1. ZrMgSc (I4mm, tetragonal): r²SCAN shear modulus 35.7 GPa, Young's modulus 89.2 GPa, Poisson ratio 0.25, density 3.79 g/cm³, hydrostatic bulk modulus 59.5 GPa, universal anisotropy index 1.2
2. Sn₂RhSr (Cmcm, orthorhombic): r²SCAN shear modulus 24.1 GPa, Young's modulus 65.0 GPa, Poisson ratio 0.35, density 6.90 g/cm³, hydrostatic bulk modulus 68.9 GPa, universal anisotropy index 0.43
3. AlZnON (Pca2₁, orthorhombic): r²SCAN shear modulus 61.2 GPa, Young's modulus 160 GPa, Poisson ratio 0.31, density 4.23 g/cm³, hydrostatic bulk modulus 137 GPa, universal anisotropy index 0.05
4. Sn₂Zn₃Rh₂ (P6₃/mmc, hexagonal): r²SCAN shear modulus 40.6 GPa, Young's modulus 110 GPa, Poisson ratio 0.35, density 8.71 g/cm³, hydrostatic bulk modulus 125 GPa, universal anisotropy index 0.09
5. SnNiHo (Pnma, orthorhombic): r²SCAN shear modulus 47.1 GPa, Young's modulus 122 GPa, Poisson ratio 0.30, density 9.54 g/cm³, hydrostatic bulk modulus 99.5 GPa, universal anisotropy index 0.42
6. Pt₃SrGe (P4/nmm, tetragonal): r²SCAN shear modulus 55.3 GPa, Young's modulus 146 GPa, Poisson ratio 0.32, density 12.8 g/cm³, hydrostatic bulk modulus 130 GPa, universal anisotropy index 0.32
7. Fe₂K₃O₄ (Fdd2, orthorhombic): r²SCAN+U shear modulus 32.9 GPa, Young's modulus 84.9 GPa, Poisson ratio 0.29, density 3.39 g/cm³, hydrostatic bulk modulus 66.9 GPa, universal anisotropy index 0.05
8. AlGaCo (Pnma, orthorhombic): r²SCAN shear modulus 68.6 GPa, Young's modulus 172 GPa, Poisson ratio 0.25, density 5.87 g/cm³, hydrostatic bulk modulus 112 GPa, universal anisotropy index 0.53
9. C₁₂H₁₂ClNO₃ (P-1, triclinic): r²SCAN+rVV10 shear modulus 5.9 GPa, Young's modulus 15.4 GPa, Poisson ratio 0.32, density 1.52 g/cm³, hydrostatic bulk modulus 12.4 GPa, universal anisotropy index 5.9
10. kilchoanite (Ca₃Si₂O₇): r²SCAN shear modulus 48.7 GPa, Young's modulus 124 GPa, Poisson ratio 0.27, density 3.00 g/cm³, hydrostatic bulk modulus 91.1 GPa, universal anisotropy index 0.10 [experiment: density 2.99 g/cm³ (kilchoanite, orthorhombic, natural mineral)]
11. Zr₂SeS₃ (C2/m, monoclinic): r²SCAN+rVV10 shear modulus 18.1 GPa, Young's modulus 46.1 GPa, Poisson ratio 0.27, density 4.09 g/cm³, hydrostatic bulk modulus 25.5 GPa, universal anisotropy index 14
12. GeVO4 (Cmmm): r²SCAN+U shear modulus 146 GPa, Young's modulus 370 GPa, Poisson ratio 0.26, density 5.43 g/cm³, hydrostatic bulk modulus 261 GPa, universal anisotropy index 0.97
13. HoH₂ (Fm-3m, cubic): r²SCAN shear modulus 61.1 GPa, Young's modulus 150 GPa, Poisson ratio 0.23, density 8.17 g/cm³, hydrostatic bulk modulus 91.1 GPa, universal anisotropy index 0.53 [experiment: density 8.04 g/cm³ (fluorite)]
14. Ti3Au2 (I4/mmm): r²SCAN shear modulus 54.4 GPa, Young's modulus 144 GPa, Poisson ratio 0.33, density 10.4 g/cm³, hydrostatic bulk modulus 140 GPa, universal anisotropy index 1.3
15. Bi₂Ca₂Sr (P-3m1, trigonal): r²SCAN+rVV10 shear modulus 17.3 GPa, Young's modulus 43.9 GPa, Poisson ratio 0.27, density 5.18 g/cm³, hydrostatic bulk modulus 30.3 GPa, universal anisotropy index 0.68
16. MnCu2Zn (Fm-3m): r²SCAN shear modulus 40.9 GPa, Young's modulus 111 GPa, Poisson ratio 0.35, density 8.05 g/cm³, hydrostatic bulk modulus 124 GPa, universal anisotropy index 11
17. In₆LaBa (Pmm2, orthorhombic): r²SCAN shear modulus 17.3 GPa, Young's modulus 45.8 GPa, Poisson ratio 0.32, density 6.82 g/cm³, hydrostatic bulk modulus 42.4 GPa, universal anisotropy index 0.39
18. La₅SbS₄ (I4/mmm, tetragonal): r²SCAN+rVV10 shear modulus 41.1 GPa, Young's modulus 105 GPa, Poisson ratio 0.27, density 5.75 g/cm³, hydrostatic bulk modulus 77.0 GPa, universal anisotropy index 2.1
19. Sr₂P₄O₁₂·6H₂O (P-1, triclinic): r²SCAN shear modulus 22.1 GPa, Young's modulus 56.6 GPa, Poisson ratio 0.28, density 2.64 g/cm³, hydrostatic bulk modulus 41.5 GPa, universal anisotropy index 0.50
20. GaRuV (I4mm, tetragonal): r²SCAN shear modulus 98.7 GPa, Young's modulus 256 GPa, Poisson ratio 0.30, density 9.09 g/cm³, hydrostatic bulk modulus 211 GPa, universal anisotropy index 0.82
21. CoZn5 (Cmmm): r²SCAN shear modulus 41.1 GPa, Young's modulus 110 GPa, Poisson ratio 0.34, density 8.15 g/cm³, hydrostatic bulk modulus 110 GPa, universal anisotropy index 3.1
22. Au₂BaGeSe₃S (P1, triclinic): r²SCAN+rVV10 shear modulus 10.8 GPa, Young's modulus 29.3 GPa, Poisson ratio 0.36, density 6.76 g/cm³, hydrostatic bulk modulus 32.6 GPa, universal anisotropy index 2.0
23. C₈H₂₂N₈NiO₁₀ (P-1, triclinic): r²SCAN+rVV10 shear modulus 11.4 GPa, Young's modulus 30.3 GPa, Poisson ratio 0.33, density 1.93 g/cm³, hydrostatic bulk modulus 26.2 GPa, universal anisotropy index 3.1
24. SnAl₂Pt₉ (P4/mmm, tetragonal): r²SCAN shear modulus 88.1 GPa, Young's modulus 235 GPa, Poisson ratio 0.33, density 17.5 g/cm³, hydrostatic bulk modulus 237 GPa, universal anisotropy index 0.08